Simulation summary

Within r2SCAN, orthorhombic antiperovskite Sr3SiO (+1.2% (001) biaxial strain) is found to have a conduction-band effective mass of 0.20 m0.

Within LDA, MnS (R-3m) is found to have a conduction-band effective mass of 0.73 m0.

Within TASK, Ga2STe2 (Imm2) is found to have a conduction-band effective mass of 0.34 m0.

K4InBrCl4 (Cm) (-1.2% biaxial strain in the (001) plane) was studied in SOGGA (remark: doubtful), where its conduction-band effective mass equals 0.61 m0.

Within PBEsol, TlPbCl3 (Pnma) (remark: doubtful) is found to have a conduction-band effective mass of 0.47 m0.

AgAlS2 (P3m1) (strained +1.5% in shear between [1-100] and [0001]) was studied in TASK (remark: doubtful), where its conduction-band effective mass equals 0.27 m0.

Within rVV10, SiCl4 (I-43m) (pressure: 1.5 GPa) is found to have a conduction-band effective mass of 0.73 m0.

Within HSE06, ScYSe3 (P2_1/m) is found to have a conduction-band effective mass of 0.75 m0.

Within r2SCAN, SrTiV2O8 (P-3m1) (+3.6% (11-20) biaxial strain) is found to have a conduction-band effective mass of 1.09 m0.

Within r2SCAN, BaMg2P2O8 (P-3) (-3% biaxial strain in the (0001) plane) is found to have a conduction-band effective mass of 0.52 m0.

Within PBEsol, Sc2Zr2O7 (Fd-3m) is found to have a conduction-band effective mass of 0.65 m0.

Within PBEsol+D3(BJ), NaCdI3 (R-3) (+1% biaxial strain in the (0001) plane) is found to have a conduction-band effective mass of 0.26 m0.

TlH2N (P2_1/m) (+0.5% (001) biaxial strain) was studied in rev-vdW-DF2, where its conduction-band effective mass equals 0.34 m0.

ZrMo2O8 (C2/m) (+0.8% uniaxial strain parallel to [001]) was studied in rev-vdW-DF2, where its conduction-band effective mass equals 1.01 m0.

Ga2Al5As2Sb5 (R3m) was studied in PBEsol (remark: doubtful: the gap is so narrow that the bands may be inverted), where its conduction-band effective mass equals 0.07 m0.

GaBr2I (C2/m) was studied in r²SCAN+D3(BJ), where its conduction-band effective mass equals 1.14 m0.